Simulation summary

* Li$_2$SO$_4$ (lithium sulfate) [Cmcm], neutral Li vacancy (VLi) (4-fold site), 42-atom simulation cell, with respect to the elemental phases: DFT-LDA (remark: doubtful: it includes the strain energy of another functional's geometry) E$_f$ 5.48 eV
* Mg$_4$La$_2$PtCu [Amm2], (010) facet, 10.8 Å slab: PET-OMAD-S (machine-learned potential) E$_{surf}$ 0.84 J m-2